DFT results

* CaMnGeO5 (space group C2/c): r2SCAN meta-GGA E(lowest non-altermagnetic order) − E(lowest altermagnetic order) -4.0 meV per magnetic atom
* westerveldite (FeAs): r2SCAN meta-GGA E(lowest non-altermagnetic order) − E(lowest altermagnetic order) -51.5 meV per magnetic atom
* monoclinic TiMn2O6 (space group P2_1): r²SCAN+U E(lowest non-altermagnetic order) − E(lowest altermagnetic order) -0.7 meV per magnetic atom
* La3TiO6 (space group Cmc21): r²SCAN+U E(lowest non-altermagnetic order) − E(lowest altermagnetic order) -1.5 meV per magnetic atom
* monoclinic Sc3Fe4MnY8O24 (space group Cc): r2SCAN meta-GGA E(lowest non-altermagnetic order) − E(lowest altermagnetic order) 7.7 meV per magnetic atom, mean altermagnetic band splitting 0.143 eV, largest altermagnetic splitting between spin-up and spin-down bands 0.47 eV
* monoclinic MnMoO5P (space group C2/c): r2SCAN meta-GGA E(lowest non-altermagnetic order) − E(lowest altermagnetic order) -7.5 meV per magnetic atom
* YCo4Al8 (space group I4/mmm): r2SCAN meta-GGA E(lowest non-altermagnetic order) − E(lowest altermagnetic order) -6.5 meV per magnetic atom
* monoclinic V3SnO9 (space group Cc): r²SCAN+U E(lowest non-altermagnetic order) − E(lowest altermagnetic order) -3.2 meV per magnetic atom
* monoclinic AlFe (space group P2_1/m): r2SCAN meta-GGA E(lowest non-altermagnetic order) − E(lowest altermagnetic order) -207.2 meV per magnetic atom
* orthorhombic NiMnY (space group Imma): r2SCAN meta-GGA E(lowest non-altermagnetic order) − E(lowest altermagnetic order) -134.3 meV per magnetic atom
* monoclinic FeVO5P (space group C2/c): r²SCAN+U E(lowest non-altermagnetic order) − E(lowest altermagnetic order) -8.1 meV per magnetic atom
* monoclinic ZrMnYCaO6 (space group Cc): r2SCAN meta-GGA E(lowest non-altermagnetic order) − E(lowest altermagnetic order) -70.9 meV per magnetic atom
* tetragonal Mn2Y2O3S2 (space group I-4m2): r2SCAN meta-GGA E(lowest non-altermagnetic order) − E(lowest altermagnetic order) -4.2 meV per magnetic atom
* tetragonal RhMn2O6 (space group P4_2/mnm): r2SCAN meta-GGA E(lowest non-altermagnetic order) − E(lowest altermagnetic order) 12.3 meV per magnetic atom, mean altermagnetic band splitting 0.058 eV, largest altermagnetic splitting between spin-up and spin-down bands 0.45 eV
* monoclinic HgCuO2 (space group P2_1/c): r²SCAN+U E(lowest non-altermagnetic order) − E(lowest altermagnetic order) -4.2 meV per magnetic atom
* monoclinic V2Co2O7 (space group C2/c): r²SCAN+U E(lowest non-altermagnetic order) − E(lowest altermagnetic order) -1.1 meV per magnetic atom